Computed values

- tetragonal yttrium iron iridium silicide YFeIrSi2 (I-4m2), Mn dopant on a Fe site (Mn_Fe), 1 of 5 replaced: r2SCAN+rVV10 density of states N(E) averaged over approximately E_F ± 0.4 eV 0.432 states/eV per atom, spin polarization near the Fermi level -0.09 %, total spin moment m_s of the cell 2.454 Bohr magnetons, highest spin moment of any atom 3.078 Bohr magnetons
- tetragonal W2IrCo intermetallic (P4/mmm), neutral antisite Ir on the W sublattice (Ir_W), 32-atom supercell: HSE03 density of states N(E) averaged over approximately E_F ± 0.4 eV 0.411 states/eV per atom
- Pt5SnSb (P4/mmm), neutral Pt vacancy (10-fold site), 28-atom cell: r2SCAN+D3(BJ)-ATM density of states N(E) averaged over approximately E_F ± 0.4 eV 0.363 states/eV per atom
- Ti4ZnN2 (Cmcm), neutral O interstitial, 42-atom cell: HISS density of states N(E) averaged over approximately E_F ± 0.4 eV 0.313 states/eV per atom
- tetragonal SrCu2AsSb (P4/nmm): PBEsol density of states N(E) averaged over approximately E_F ± 0.4 eV 0.340 states/eV per atom
- tetragonal yttrium platinum antimonide Y2Pt9Sb (P4/mmm): HSE03 density of states N(E) averaged over approximately E_F ± 0.4 eV 0.393 states/eV per atom
- trigonal tantalum niobium tungsten selenide TaNbW2Se8 (P3m1): r²SCAN density of states N(E) averaged over approximately E_F ± 0.4 eV 0.360 states/eV per atom
- monoclinic Ti5Ru8Al3 intermetallic (P2/m): r2SCAN-L density of states N(E) averaged over approximately E_F ± 0.4 eV 0.441 states/eV per atom
- CoSn8 (P31m), neutral Sn vacancy (next to 1 Co and 8 Sn), 27-atom cell: vdW-DF density of states N(E) averaged over approximately E_F ± 0.4 eV 0.572 states/eV per atom
- monoclinic titanium tantalum niobium oxide Ti2TaNbO8 (Cm): PBEsol density of states N(E) averaged over approximately E_F ± 0.4 eV 0.525 states/eV per atom
- epsilon-Fe3Ge, Pb dopant on a Ge site (Pb_Ge), doped with 25% lead: optB86b-vdW density of states N(E) averaged over approximately E_F ± 0.4 eV 0.827 states/eV per atom, spin polarization near the Fermi level -27.32 %, total spin moment m_s of the cell 25.17 Bohr magnetons, highest spin moment of any atom 2.128 Bohr magnetons
- orthorhombic niobium titanium oxide NbTi3O8 (Immm), neutral O vacancy (V_O) (site 2 of 3), 36-atom supercell: GFN1-xTB (tight binding) density of states N(E) averaged over approximately E_F ± 0.4 eV 0.737 states/eV per atom
- L12 NbRu3 (Pm-3m), Sc dopant on a Nb site (Sc_Nb), 1 of 8 replaced: LDA density of states N(E) averaged over approximately E_F ± 0.4 eV 1.179 states/eV per atom
- monoclinic ordered Ba2.5Sr2.5Mg (C2/m), neutral Mg vacancy (V_Mg), 36-atom supercell: r2SCAN+D3(BJ) density of states N(E) averaged over approximately E_F ± 0.4 eV 1.347 states/eV per atom
- tetragonal V4MoAl intermetallic (P4/mmm), neutral antisite vanadium on the Al sublattice, 24-atom supercell: r2SCAN-L density of states N(E) averaged over approximately E_F ± 0.4 eV 1.088 states/eV per atom
- monoclinic La3PSe2 (C2/m): r²SCAN density of states N(E) averaged over approximately E_F ± 0.4 eV 0.451 states/eV per atom
- AlB2-type niobium diboride, Ru dopant on a Nb site (Ru_Nb), doped with 12.5% ruthenium: vdW-DF-cx density of states N(E) averaged over approximately E_F ± 0.4 eV 0.333 states/eV per atom
- orthorhombic Sr2Au3Ga4Bi intermetallic (C222): r2SCAN+SOC density of states N(E) averaged over approximately E_F ± 0.4 eV 0.359 states/eV per atom
- orthorhombic Co5NiAl6 intermetallic (Immm): v2-sregTM (remark: doubtful: the average over energy may be far from the value at the Fermi level itself, and can even change the other way) density of states N(E) averaged over approximately E_F ± 0.4 eV 0.414 states/eV per atom
- L21 MnCo2Ge: r2SCAN+rVV10 density of states N(E) averaged over approximately E_F ± 0.4 eV 0.385 states/eV per atom, spin polarization near the Fermi level 57.02 %, highest spin moment of any atom 3.239 Bohr magnetons; vs measured: ordered moment 3.61 μB (for Mn, spin moment, neutron scattering)
- hexagonal ruthenium triiodide (P63/mcm), neutral I self-interstitial (I_i), 24-atom supercell: LDA (remark: doubtful: the cells may differ in a second way, such as a distortion that only some of them made, so their differences needn't come from the stated change) density of states N(E) averaged over approximately E_F ± 0.4 eV 0.608 states/eV per atom
- tetragonal CuAl5 intermetallic (P4/mmm), Si dopant on an Al site (Si_Al) (site 1 of 3), 1 of 20 replaced: r²SCAN density of states N(E) averaged over approximately E_F ± 0.4 eV 0.340 states/eV per atom
- rock-salt InSe (Fm-3m), Nb substituting for In, 1 in 16: PBEsol density of states N(E) averaged over approximately E_F ± 0.4 eV 0.411 states/eV per atom
- tetragonal strontium nickel silicide SrNiSi (P4/nmm), neutral Ni vacancy (V_Ni), 24-atom supercell: rMS-RPBEl density of states N(E) averaged over approximately E_F ± 0.4 eV 0.595 states/eV per atom